{"formula": "Gd_Hf–V_O complex at the 180° (100) domain wall in orthorhombic Pca2_1 Hf0.5Zr0.5O2", "case": "in-register polar layers, opposite tetragonal pattern on each side, c-axis alternating cation layers, defect charge +1, non-polar parent-cell positions (0, 0, 0) and (0.25, -0.25, 0.25), 3-fold-coordinated O site, 1 defect/51 Å² of wall, O traversing the cation plane during wall motion", "xc": "HSE06 on r2SCAN+rVV10 geometries", "remark": "not checked against measurements", "barrier for the same area of wall without the defect [eV]": 0.106}